crystal, space group, case, theory, remark, result, experiment
silver diphosphide, No. 14, -1% biaxial strain in the (100) plane, evGW0@r²SCAN, -, calculated E_gap 1.0 eV, -
ordered Cd0.75Zn0.25O, No. 6, -, r²SCAN, -, average Cd-site bond length (4 nearest neighbors) 2.190 angstrom, -
HgMg3S2Se2, No. 25, -, r²SCAN, -, average electron effective mass 0.23 mₑ, -
Mg2Zn2Se3Te, Pm, -, LDA, -, calculated E_gap 1.2 eV, -
SrScAs, No. 129, -, MACE-MPA-0 (machine-learned potential), -, Hill-averaged shear modulus G_H 17.10 GPa; modulus of elasticity (Hill average) 41.40 GPa; C11 71.77 GPa; C12 21.47 GPa; C13 13.14 GPa; C33 20.05 GPa, -
Ga2Se3, I41md, "+2.4% biaxial strain in the (001) plane, other dimensions held", r²SCAN+D3(BJ)-ATM, -, calculated E_gap 2.2 eV, unstrained Ga2Se3 (phase not stated): band gap = 1.9 eV
V3Te2, No. 139, -, HSE06+D3(BJ), -, volume 17 A^3/atom, -
CsAsN2, Fd-3m, -, PET-OMat-S (machine-learned potential), -, volume 18 A^3/atom, -
Rb2SCl6, No. 225, +1% uniaxial strain along [111], GGA-PBEsol, -, "E_strain 0.140 meV/atom; σ (uniaxial, tension positive) 0.231 GPa", -
SrAg2Te2, P-3m1, -, GGA-PBEsol, -, direction-averaged hole mass m_h (harmonic mean) 0.183 mₑ, -
CaF2, P42/mnm, -, GGA-PBEsol, -, Hill-averaged shear modulus G_H 23.78 GPa; modulus of elasticity (Hill average) 64.04 GPa; E − E_fluorite 64.20 meV/atom; Voigt-Reuss-Hill Poisson ratio ν_VRH 0.347, "CaF2 (Fm-3m): Young's modulus = 110 GPa; CaF2 (cubic, Fm-3m): Poisson's ratio = 0.29 (polycrystal, 293 K); CaF2 (fluorite, Fm-3m): shear modulus = 42.5 GPa"
NaBC, No. 194, +1.5% biaxial strain in the (0001) plane, LDA, doubtful, static ε_r 12, -
Ti5Cu, No. 65, -, HSE, -, lowest zone-centre optic mode frequency (negative when imaginary) 113.3 cm-1, -
TiCu, Pmma, -, r²SCAN+SOC, -, D(E) averaged from about 0.2 eV below to about 0.2 eV above E_F 0.718 states/eV per atom; highest spin magnetic moment among all atomic sites 0.640 Bohr magnetons; largest magnitude of the atomic orbital moment μ_L 0.003 Bohr magnetons, -
Rb5AgSOTe, P4mm, -, SevenNet-l3i5 (machine-learned potential), -, ΔE_f -0.9 eV/atom, -
silver fluoroborate, No. 63, -, HSE, -, calculated E_gap 5.3 eV, -